{"formula": "Sr3Si4As", "sg": "R-3m", "xc": "r2SCAN+rVV10, from the optical spectrum", "free-carrier plasma energy [eV]": 2.15}
{"formula": "ScZrN2", "sg": "R-3m", "xc": "r2SCAN+rVV10, from the optical spectrum", "free-carrier plasma energy [eV]": 6.59}
{"formula": "Mg2Ti2WN5", "sg": "P63/mmc", "xc": "r2SCAN, from the optical spectrum", "free-carrier plasma energy [eV]": 3.04}
{"formula": "YIrO5", "sg": "C2/c", "xc": "r2SCAN, from the optical spectrum", "free-carrier plasma energy [eV]": 1.38}
{"formula": "CaY3Te4", "sg": "Pm-3m", "case": "wavelength: 555, thickness: 200", "xc": "PBEsol, from the optical spectrum", "free-carrier plasma energy [eV]": 5.02}
{"formula": "Sr7CaTa6V2O24", "sg": "R32", "case": "wavelength: 555, thickness: 200", "xc": "r2SCAN, from the optical spectrum", "free-carrier plasma energy [eV]": 2.05}
{"formula": "Na3W2O7", "sg": "Cmc21", "case": "wavelength: 633, thickness: 10", "xc": "PBEsol, from the optical spectrum", "free-carrier plasma energy [eV]": 2.76}
{"formula": "Li2MgHf6Zr3N12", "sg": "P-3m1", "xc": "r2SCAN, from the optical spectrum", "free-carrier plasma energy [eV]": 5.21}
{"formula": "Na2PdAu3", "sg": "R-3m", "xc": "r2SCAN, from the optical spectrum", "free-carrier plasma energy [eV]": 4.79}
{"formula": "SrHf2N3", "sg": "P-3m1", "xc": "r2SCAN, from the optical spectrum", "free-carrier plasma energy [eV]": 4.85}
{"formula": "Sc11TiO16", "sg": "I4/mmm", "xc": "r2SCAN, from the optical spectrum", "free-carrier plasma energy [eV]": 3.25}
{"formula": "Ca3Hf5N8", "sg": "R-3m", "xc": "r2SCAN, from the optical spectrum", "free-carrier plasma energy [eV]": 4.76}
{"formula": "SrY3Te3I2", "sg": "P3m1", "xc": "r2SCAN+rVV10, from the optical spectrum", "free-carrier plasma energy [eV]": 3.27}
{"formula": "CaZr4P5", "sg": "R-3m", "xc": "r2SCAN, from the optical spectrum", "free-carrier plasma energy [eV]": 3.65}
{"formula": "YSiF", "sg": "P4/nmm", "xc": "r2SCAN, from the optical spectrum", "free-carrier plasma energy [eV]": 4.30}
{"formula": "Mg3GeN", "sg": "Pm-3m", "xc": "r2SCAN, from the optical spectrum", "free-carrier plasma energy [eV]": 4.20}
{"formula": "MgHf2N3", "sg": "C2/m", "xc": "r2SCAN, from the optical spectrum", "free-carrier plasma energy [eV]": 5.23}
{"formula": "Sc5O6", "sg": "C2/m", "xc": "r2SCAN, from the optical spectrum", "free-carrier plasma energy [eV]": 4.60}
{"formula": "TiW5Re2", "sg": "R-3m", "xc": "r2SCAN, from the optical spectrum", "free-carrier plasma energy [eV]": 5.27}
{"formula": "PtZn3", "sg": "Pm-3m", "xc": "r2SCAN, from the optical spectrum", "free-carrier plasma energy [eV]": 8.60}
{"formula": "PbYMn2Te8", "sg": "Pmma", "case": "wavelength: 633, thickness: 10", "xc": "r2SCAN+rVV10, from the optical spectrum", "free-carrier plasma energy [eV]": 3.27}
{"formula": "Sc6Sb2SeBr6", "sg": "P-31m", "xc": "r2SCAN, from the optical spectrum", "free-carrier plasma energy [eV]": 2.31}
{"formula": "NbMo2Al", "sg": "Ama2", "xc": "r2SCAN, from the optical spectrum", "free-carrier plasma energy [eV]": 2.75}
{"formula": "TaSe3", "sg": "P21/m", "xc": "r2SCAN, from the optical spectrum", "free-carrier plasma energy [eV]": 1.55}